First-principles data

[PET-OMat-S (machine-learned potential)] Ga2AlAs3 (C222): bulk modulus = 62 GPa
[DFT (PBEsol)] Ni9ZnBi2 (P4/mmm), at the lattice parameters of Ni9ZnSb2: bulk modulus = 225 GPa
[PET-OMat-S (machine-learned potential)] Sn2C13Si (P3m1): bulk modulus = 128 GPa
[DFT (PBEsol)] Ta2NbSiC4 (P3m1): bulk modulus = 213 GPa
[HSE06 hybrid DFT] CaPbTe2 (P4/mmm), at the lattice parameters of CaSnTe2: bulk modulus = 48 GPa
[PET-OMat-S (machine-learned potential)] SrV2O4 (Cmcm), at the lattice parameters of CaV2O4 (remark: doubtful: it relaxed to a cell whose proportions differ from the given one's by over 8%): bulk modulus = 194 GPa
[r2SCAN+rVV10] TeOCl4 (I4/m), at the lattice parameters of WOCl4: bulk modulus = 26 GPa
[r2SCAN+D3(BJ)] W2SSe3 (P3m1): bulk modulus = 56 GPa
[EAM (force field)] Ag3Cu5 (Cm): bulk modulus = 113 GPa
[DFT (PBEsol)] Bi2CF2 (P-3m1): bulk modulus = 67 GPa
[r2SCAN meta-GGA] BaMgAg2Ta2O8 (P-3): bulk modulus = 90 GPa
[r2SCAN meta-GGA] Al3NiRu (P3m1): bulk modulus = 148 GPa